1. MnBiSe2I (C2/m), Si substituting for Bi, 25% Si: DFT (PBEsol) (remark: not the ground state) total spin moment ms of the cell 19 μ_B, highest spin magnetic moment among all atomic sites 4.265 μ_B
2. Al6P4AsSb (Pm), neutral native As interstitial, supercell size: 48 atoms: DFT (r2SCAN) total spin moment ms of the cell 0.999 μ_B, highest spin magnetic moment among all atomic sites 0.194 μ_B
3. O1-NiO2, substitutional Zn impurity at the Ni site, dopant: Zn, 5.56%: DFT (LDA) total spin moment ms of the cell 2 μ_B, highest spin magnetic moment among all atomic sites 0.243 μ_B
4. Sr2GeO4 (Fddd), substitutional Ga impurity at the Ge site, 1/4 substitution: DFT (PBEsol) total spin moment ms of the cell 1 μ_B, highest spin magnetic moment among all atomic sites 0.149 μ_B
5. TaCl4 (C2/m), neutral Cl vacancy (site 2 of 3), supercell size: 40 atoms: rVV10 (remark: doubtful: the moment doesn't fit the electron count, so bands are partly filled on this k-mesh) total spin moment ms of the cell 0.859 μ_B, highest spin magnetic moment among all atomic sites 0.096 μ_B
6. MnN (Fm-3m), Cl substituting for N, 1 in 16: HISS (remark: not the ground state) total spin moment ms of the cell 63.56 μ_B, highest spin magnetic moment among all atomic sites 3.749 μ_B
7. Mg3Zn4O7 (R3), neutral Mg vacancy, 28-atom cell: PBEsol+SOC total spin moment ms of the cell 1.998 μ_B, highest spin magnetic moment among all atomic sites 0.253 μ_B, maximum absolute site-resolved orbital moment m_orb 0.005 μ_B
8. hexagonal LiO, substitutional Cr impurity at the Li site (site 1 of 2), 1/36 substitution: OFR2 total spin moment ms of the cell 2.999 μ_B, highest spin magnetic moment among all atomic sites 1.641 μ_B
9. Be2CuGaSe4 (I-42m), substitutional Co impurity at the Cu site, 1/4 substitution: DFT (PBEsol) total spin moment ms of the cell 1.999 μ_B, highest spin magnetic moment among all atomic sites 1.670 μ_B
10. wolframite-type InVO4 (P2/c), substitutional Ni impurity at the vanadium site, 1/4 substitution: TASK total spin moment ms of the cell 1 μ_B, highest spin magnetic moment among all atomic sites 0.333 μ_B
11. SrCaCr2O8 (I-4m2), neutral O vacancy (site 1 of 2), supercell size: 36 atoms: DFT (r2SCAN) total spin moment ms of the cell 2 μ_B, highest spin magnetic moment among all atomic sites 0.894 μ_B
12. LaCu2BiO2Se2 (P4mm), substitutional Sb impurity at the Se site (site 2 of 2), 1/8 substitution: DFT (r2SCAN) (remark: doubtful) total spin moment ms of the cell 0.333 μ_B, highest spin magnetic moment among all atomic sites 0.041 μ_B
13. Cs4Cu2SbBi (Amm2), substitutional Zn impurity at the Cu site, dopant: Zn, 12.5%: r2SCAN+D4 total spin moment ms of the cell 1 μ_B, highest spin magnetic moment among all atomic sites 0.090 μ_B
14. TiVO4 (P21/m), P substituting for O (site 4 of 4), 1 in 16: DFT (PBEsol) total spin moment ms of the cell 3 μ_B, highest spin magnetic moment among all atomic sites 0.709 μ_B
15. YPb2SbO6 (C2/m), neutral Y on the Sb site, supercell size: 40 atoms: EV93 total spin moment ms of the cell 1.997 μ_B, highest spin magnetic moment among all atomic sites 0.260 μ_B
16. NpAl3 (Pm-3m), neutral Np vacancy, supercell size: 32 atoms: vdW-DF2 (remark: doubtful: the moment doesn't fit the electron count, so bands are partly filled on this k-mesh) total spin moment ms of the cell 4.237 μ_B, highest spin magnetic moment among all atomic sites 3.688 μ_B
17. Zr3SSe5 (P3m1), neutral S vacancy, supercell size: 36 atoms: N12 (remark: doubtful: the moment doesn't fit the electron count, so bands are partly filled on this k-mesh) total spin moment ms of the cell 0.556 μ_B, highest spin magnetic moment among all atomic sites 0.057 μ_B
18. MgB7 (C2/m), substitutional O impurity at the B site (site 1 of 5), 1/56 substitution: DFT (PBEsol) (remark: doubtful) total spin moment ms of the cell 0.321 μ_B, highest spin magnetic moment among all atomic sites 0.027 μ_B
19. MnI4 (P-1), neutral native Mn interstitial, supercell size: 30 atoms: r2SCAN+rVV10 total spin moment ms of the cell 25 μ_B, highest spin magnetic moment among all atomic sites 4.225 μ_B
20. Zn4In4PO9 (R3m), intermediate pair configuration: PBEsol+D3(BJ) total spin moment ms of the cell 1.946 μ_B, highest spin magnetic moment among all atomic sites 0.593 μ_B
21. chalcopyrite AgInS2 (I-42d), substitutional Ta impurity at the Ag site, 1/10 substitution: PBEsol+SOC (remark: doubtful: the moment doesn't fit the electron count, so bands are partly filled on this k-mesh) total spin moment ms of the cell 1.257 μ_B, highest spin magnetic moment among all atomic sites 0.578 μ_B, maximum absolute site-resolved orbital moment m_orb 0.131 μ_B
22. Rb2Sb2SSe3 (P1), Cl substituting for Se (site 2 of 3), 1 in 12: DFT (r2SCAN) total spin moment ms of the cell 1 μ_B, highest spin magnetic moment among all atomic sites 0.302 μ_B
23. ordered MgS0.25Te0.75 (Pmn21), substitutional Ga impurity at the Mg site (site 3 of 3), 1/16 substitution: DFT (LDA) (remark: doubtful: the moment doesn't fit the electron count, so bands are partly filled on this k-mesh) total spin moment ms of the cell 0.876 μ_B, highest spin magnetic moment among all atomic sites 0.171 μ_B
24. Zn2In2S5 (R3m), substitutional Ga impurity at the Zn site (site 1 of 2), 1/8 substitution: rVV10 (remark: doubtful) total spin moment ms of the cell 0.308 μ_B, highest spin magnetic moment among all atomic sites 0.028 μ_B